* cubic TiNbMnNi in F-43m, cubic: r2SCAN net magnetic moment μ 0.00 μB/atom
* cubic KFe5O8 in P4332, cubic: r²SCAN+U net magnetic moment μ 0.36 μB/atom
* Ti3PtP2 in Pmn21: r²SCAN+rVV10 net magnetic moment μ 0.00 μB/atom
* orthorhombic NaMn3O6 in Cmcm, orthorhombic: r²SCAN+U+rVV10 net magnetic moment μ 0.00 μB/atom
* monoclinic BeGa2Te2 in Cm, monoclinic: r²SCAN+rVV10 net magnetic moment μ 0.00 μB/atom
* cubic LaMnPd6 in Fm-3m, cubic: r2SCAN net magnetic moment μ 0.00 μB/atom
* MgTaO in Cm: r2SCAN net magnetic moment μ 0.00 μB/atom
* hexagonal ZnWN2 in P63mc, hexagonal: r2SCAN net magnetic moment μ 0.00 μB/atom
* Mn2AlGe2 in Cm: r2SCAN net magnetic moment μ 0.00 μB/atom
* orthorhombic TbInSiO5 in Pbca, orthorhombic: r2SCAN (remark: 4f moments left out) net magnetic moment μ 0.00 μB/atom
* orthorhombic Ag3ScZrTe5 in Pnma, orthorhombic: r²SCAN+rVV10 net magnetic moment μ 0.00 μB/atom
* triclinic MnFe6In4AlO18 in P1, triclinic: r²SCAN+U+rVV10 net magnetic moment μ 0.00 μB/atom
* BiUO4 in R-3m: HSE06 net magnetic moment μ 0.00 μB/atom
* hexagonal Ni3GeS5 in P63mc, hexagonal: r²SCAN+rVV10 net magnetic moment μ 0.00 μB/atom
* monoclinic CuAuCdO in Pc, monoclinic: r2SCAN net magnetic moment μ 0.00 μB/atom
* monoclinic Sn2GeO4 in P2/c, monoclinic: r²SCAN+rVV10 net magnetic moment μ 0.00 μB/atom